K<sub>2</sub>TaNbO<sub>6</sub> in Cm by HSE06 → calculated smallest direct band-gap energy E<sub>g</sub>,dir 3.81 eV
Li<sub>2</sub>BiSeBr<sub>3</sub> in R3m by r²SCAN+D4 → net magnetization 0.0 μ_B/atom
Mg<sub>2</sub>PbAs<sub>2</sub> in P-3m1 by r²SCAN+rVV10 → net magnetization 0.0 μ_B/atom
barium hydride chloride (BaHCl) in P4/nmm by PBEsol, harmonic → softest optical mode frequency at q = 0 in GGA-PBEsol (negative if unstable) 78 cm-1, PBEsol maximum zone-center phonon frequency without the nonanalytic term 889 cm-1, lowest phonon frequency at cell-doubling q-points (PBEsol, negative if imaginary) 36 cm-1, largest imaginary phonon frequency from PBEsol (shown as negative, 0 if none) 0 cm-1, PBEsol highest phonon frequency ω<sub>max</sub> 979 cm-1, ⟨ω<sub>ph</sub>⟩ from PBEsol 340 cm-1
ZrI2 in Pmn21 by r²SCAN+rVV10 → 4ph scattering rate Γ<sub>4ph</sub> normalised by the total rate for heat-carrying modes at 300 K (BTE with r2SCAN force constants) 4 %, largest principal value of the lattice thermal conductivity tensor at 300 K from r²SCAN with van der Waals interactions 7.6 W/m-K
LaNi<sub>2</sub>Al<sub>3</sub> in P6/mmm by r2SCAN → ρ(300 K) for 8 nm × 8 nm wire from r2SCAN 30.5 μΩ cm
RbNa<sub>2</sub>Au<sub>3</sub>Bi<sub>2</sub> in R-3m by r²SCAN+rVV10 → net magnetization 0.0 μ_B/atom
LiHf2N3 in Cmcm by HSE06 → calculated smallest direct band-gap energy E<sub>g</sub>,dir 1.82 eV, ρ<sub>calc</sub> 8.45 g/cm3
Zr<sub>4</sub>CN<sub>3</sub> in P4/mmm by r2SCAN → net magnetization 0.0 μ_B/atom
Li<sub>2</sub>InAl in F-43m by r2SCAN → V/N 18 Å³ per atom
TiNb<sub>2</sub>CN<sub>2</sub> in P-3m1 by r2SCAN → calculated bandgap energy 0.0 eV
Ag<sub>2</sub>PbBr<sub>4</sub> in I4/mmm by r2SCAN → V/N 29 Å³ per atom
CaGeAs in Cmcm by r2SCAN → ρ<sub>calc</sub> 4.06 g/cm3, decomposition energy ΔE<sub>d</sub> (compound minus competing phases) 175 meV/atom, cohesive energy 3.63 eV per atom, electronic density of states at the Fermi level N(E<sub>F</sub>) 0.23 per eV per atom
YReC in C2/m by r²SCAN+rVV10 → calculated bandgap energy 0.0 eV
MoTeSe in P6<sub>3</sub>mc by a calculation of effective masses (r²SCAN on HSE06+D3's structure, without spin-orbit coupling) → ⟨m<sub>h</sub>*⟩ 1.02 m0, electron effective mass for density of states calculations 1.59 m0, effective electron mass m<sub>n</sub>* in the direction of lowest mass 0.44 m0, effective electron mass m<sub>n</sub>* in the direction of largest mass 0.50 m0, energy separation to the next conduction band at the CBM 0.85 eV, hole DOS mass 1.14 m0
MgCdSi2As4 in I-4 by r²SCAN+rVV10 → formation energy -0.3 eV per atom
GaSeCl in Pnnm by a calculation of effective masses (r²SCAN on HSE06+D3's structure, without spin-orbit coupling) → hole effective mass in the lightest direction 1.03 m0, highest hole effective mass in any crystal direction 4.41 m0, VB1–VB2 splitting at the VBM 0.06 eV, minimum energy separation to the next conduction band for states near the CBM 0.36 eV, smallest energy separation to the next band among states near the valence band maximum 0.00 eV
LaPt2Hg2 in I4/mmm by r2SCAN → ω<sub>max</sub>(Γ) without LO-TO splitting 164 cm-1, lowest optic-mode frequency ω<sub>opt</sub>,min 47 cm-1, frequency of La vibrating in phase with its periodic images 67 cm-1
Na2SnO2 in Pbcn by r²SCAN+rVV10 → net magnetization 0.0 μ_B/atom
CaZnSn in P63mc by r2SCAN → ρ<sub>calc</sub> 5.26 g/cm3, decomposition energy ΔE<sub>d</sub> (compound minus competing phases) -56 meV/atom, cohesive energy 2.86 eV per atom, electronic density of states at the Fermi level N(E<sub>F</sub>) 0.09 per eV per atom
NbBeB in P-6m2 by PBEsol → electron-phonon resistivity at 300 K along the direction of highest conductivity 13.40 μΩ cm, ratio of the resistivity along the least conductive direction to that along the most conductive 1.03, resistivity due to phonon scattering at 77 K, calculated with Ziman's formula 1.06 μΩ cm, phonon-limited TCR at 300 K 0.49 % per K, Drude relaxation time at 300 K 86.1 fs, PBEsol plasma energy 2.04 eV
KNaLiPd<sub>3</sub> in R3m by r2SCAN → V/N 19 Å³ per atom
PbSnTa<sub>2</sub>S<sub>4</sub> in P-3m1 by PBE → V/N 22 Å³ per atom
MgHfN<sub>2</sub> in I4<sub>1</sub>/amd by r2SCAN → V/N 11 Å³ per atom
KNa2Li2Bi4 in Cm by r²SCAN+rVV10 → V/N 30 Å³ per atom
HfPt<sub>2</sub> in I4/mmm by r2SCAN → net magnetization 0.0 μ_B/atom
VO2F in Pc by HSE06 → calculated bandgap energy 3.2 eV
IrAsSe in P2<sub>1</sub>3 by r²SCAN+rVV10 (remark: without LO-TO splitting) → highest Γ-point phonon frequency 283 cm-1
barite-type rubidium perchlorate by r2SCAN → net magnetization 0.0 μ_B/atom
potassium tetrathioantimonate (K<sub>3</sub>SbS<sub>4</sub>) in Cmc2<sub>1</sub> by r2SCAN → formation energy -1.1 eV per atom
scheelite-type yttrium vanadate in I4<sub>1</sub>/a by r²SCAN, of the electrons alone, at long wavelengths → birefringence magnitude 0.092, n 2.149; vs experiment: YVO4 (tetragonal, I41/amd): size of the birefringence = 0.23 (single crystal, at 589 nm), refractive index = 2.1 (single crystal, average index)
Rb<sub>3</sub>OCl in R-3c by r2SCAN → net magnetization 0.0 μ_B/atom